First-principles data

According to GGA-PBEsol, the step along [011] on the (100) surface of Co [Fm-3m] (unreconstructed, one layer high, from the vicinal (11 -1 1) surface with terraces 13.5 Å wide) (remark: such dipoles came out smaller than the few measured ones) has a step dipole moment per period (positive if it lowers the work function) of 0.096 D.

According to r2SCAN+rVV10 on rescaled PBEsol geometries, the open ledge with line direction [112̄] on the (111)-oriented surface of nickel disilicide (fluorite structure, unreconstructed, terrace ending in a whole Si-Ni-Si layer, one layer high, from the vicinal (375) surface with terraces 9.5 Å wide, lowest-energy edge termination in PBEsol at midway chemical potentials, whose least coordinated atom is Si with 5 neighbours, with 1 more Si atom per period than the crystal and its terraces would have) (remark: such dipoles came out smaller than the few measured ones) has a step dipole moment per period (positive if it lowers the work function) of -0.274 D.

According to GGA-PBEsol, the open ledge with line direction [112̄] on the (111)-oriented surface of cobalt disilicide (fluorite structure, unreconstructed, terrace ending in a whole Si-Co-Si layer, one layer high, from the vicinal (597) surface with terraces 13.2 Å wide, third lowest-energy edge termination in PBEsol at midway chemical potentials, whose least coordinated atom is Co with 4 neighbours, with 1 fewer Si atom per period than the crystal and its terraces would have) (remark: such dipoles came out smaller than the few measured ones) has a step dipole moment per period (positive if it lowers the work function) of 0.732 D.

According to r2SCAN+rVV10 on rescaled PBEsol geometries, the densely packed steps that alternate between A and B on the (0001) facet of titanium [#194] (unreconstructed, one layer high, from the vicinal (0 1 -1 11) surface with terraces 13.8 Å wide, mean of two alternating steps) (remark: run without spin, though a magnetic state lies lower; such dipoles came out smaller than the few measured ones) has a step dipole moment per period (positive if it lowers the work function) of 0.434 D.